First-principles data

HSE06 hybrid DFT predicts that neutral interstitial plutonium in rhombohedral PuO [R-3m] (28-atom simulation cell) has a M_tot per cell of 4.102 Bohr magnetons and a maximum local spin moment of 4.586 Bohr magnetons.

rVV10 predicts that a neutral indium antisite on the sulfur site in trigonal ordered In₀.₂₅Ga₀.₇₅Te₀.₇₅S₀.₂₅ [P3m1] (32-atom simulation cell) (remark: doubtful) has a M_tot per cell of 0.333 Bohr magnetons and a maximum local spin moment of 0.046 Bohr magnetons.

WC gives cobalt replacing mercury in tiemannite (HgSe) (3.7% Co doping) (remark: doubtful: the moment doesn't fit the electron count, so bands are partly filled on this k-mesh) a M_tot per cell of 2.793 Bohr magnetons and a maximum local spin moment of 2.298 Bohr magnetons.

r2SCAN+rVV10 predicts that vanadium replacing zirconium in monoclinic Nb₂ZrMgO₈ [P2] (1/4 substitution) has a M_tot per cell of 1 Bohr magnetons and a maximum local spin moment of 0.839 Bohr magnetons.

r2SCAN meta-GGA predicts that antimony replacing zinc (site 5 of 5) in trigonal ordered Mg₀.₃₇₅Zn₀.₆₂₅S₀.₆₂₅Te₀.₃₇₅ [P3m1] (1/15 substitution) has a M_tot per cell of 1 Bohr magnetons and a maximum local spin moment of 0.397 Bohr magnetons.

DFT-LDA gives a neutral Sn-on-Cl antisite in SnClI [Pnma] (24-atom cell) (remark: doubtful) a M_tot per cell of 0.291 Bohr magnetons and a maximum local spin moment of 0.039 Bohr magnetons.

DFT (PBEsol) gives a neutral Al vacancy (site 2 of 2) in Lu3AlO6 [R-3] (40-atom cell) a M_tot per cell of 2.991 Bohr magnetons and a maximum local spin moment of 0.200 Bohr magnetons.

r2SCAN meta-GGA gives fluorine replacing oxygen (site 3 of 3) in triclinic RuLaBa₂O₆ [P-1] (1/24 substitution) (remark: not the ground state) a M_tot per cell of 11 Bohr magnetons and a maximum local spin moment of 1.726 Bohr magnetons.

TASK gives phosphorus replacing oxygen in cubic TiSnBa₂O₆ [Fm-3m] (4.17% P doping) a M_tot per cell of 1 Bohr magnetons and a maximum local spin moment of 0.366 Bohr magnetons.

r2SCAN+rVV10 gives a neutral vacant fluorine site in rhombohedral TiMnF₆ [R-3] (32-atom simulation cell) a M_tot per cell of 21 Bohr magnetons and a maximum local spin moment of 4.387 Bohr magnetons.

r2SCAN meta-GGA predicts that a neutral Mg vacancy (site 2 of 3) in Mg6CdZnS8 [P4/mmm] (32-atom cell) (remark: doubtful: the moment doesn't fit the electron count, so bands are partly filled on this k-mesh) has a M_tot per cell of 1.687 Bohr magnetons and a maximum local spin moment of 0.176 Bohr magnetons.

DFT-LDA predicts that ruthenium replacing germanium in rutile GeO₂ [P4₂/mnm] (1/16 substitution) has a M_tot per cell of 2 Bohr magnetons and a maximum local spin moment of 1.331 Bohr magnetons.

rev-vdW-DF2 predicts that phosphorus replacing selenium (site 3 of 5) in trigonal ordered WSe₁.₂₅Te₀.₇₅ [P3m1] (6.67% P doping) (remark: doubtful) has a M_tot per cell of 0.441 Bohr magnetons and a maximum local spin moment of 0.065 Bohr magnetons.

r2SCAN+rVV10 predicts that a neutral vacant indium site (site 1 of 2) in monoclinic ordered Cs₀.₅K₀.₅InI₂ [P2/m] (32-atom simulation cell) has a M_tot per cell of 0.998 Bohr magnetons and a maximum local spin moment of 0.087 Bohr magnetons.

WC predicts that bismuth replacing silicon (site 1 of 3) in breyite (CaSiO₃) (1/6 substitution) has a M_tot per cell of 1 Bohr magnetons and a maximum local spin moment of 0.273 Bohr magnetons.

DFT (PBEsol) gives chromium replacing magnesium in CaIrO3-type MgSiO₃ (1/12 substitution) a M_tot per cell of 4 Bohr magnetons and a maximum local spin moment of 3.204 Bohr magnetons.

vdW-DF2 gives ruthenium replacing titanium in MgAgAs-type PtTiGe (1/8 substitution) a M_tot per cell of 0.000 Bohr magnetons and a maximum local spin moment of 0.000 Bohr magnetons.

r2SCAN+rVV10 predicts that triclinic Co₂S₂₅ [P1] (distant dopant pair) has a M_tot per cell of 2 Bohr magnetons and a maximum local spin moment of 1.680 Bohr magnetons.

r2SCAN meta-GGA predicts that copper replacing zinc (6-fold site) in orthorhombic ordered Mg₀.₅Zn₁.₅SnO₄ [Imm2] (1/6 substitution) has a M_tot per cell of 1 Bohr magnetons and a maximum local spin moment of 0.690 Bohr magnetons.

PBEsol+SOC predicts that bismuth replacing lead in rhombohedral PbFrF₃ [R3c] (1/6 substitution) (remark: doubtful: the moment doesn't fit the electron count, so bands are partly filled on this k-mesh) has a M_tot per cell of 0.527 Bohr magnetons, a maximum local spin moment of 0.174 Bohr magnetons and a largest magnitude of the atomic orbital moment μ_L of 0.059 Bohr magnetons.

r2SCAN+rVV10 predicts that Sb substituting for P in Fe2P2O7 [C2/m] (1 in 6) has a M_tot per cell of 24 Bohr magnetons and a maximum local spin moment of 3.606 Bohr magnetons.

r2SCAN meta-GGA gives a neutral vacant hydrogen site (site 2 of 3) in tetragonal ordered Rb₀.₅K₀.₅MgH₃ [P4/mmm] (40-atom simulation cell) a M_tot per cell of 1 Bohr magnetons and a maximum local spin moment of 0.027 Bohr magnetons.

r2SCAN meta-GGA predicts that cobalt replacing nickel in L10 CuNi (1/16 substitution) (remark: doubtful: two programs disagree under PBEsol) has a M_tot per cell of 7.649 Bohr magnetons.

HSE03 predicts that Ga substituting for C in C [Fd-3m] (1 in 54) (remark: doubtful) has a M_tot per cell of 0.250 Bohr magnetons and a maximum local spin moment of 0.049 Bohr magnetons.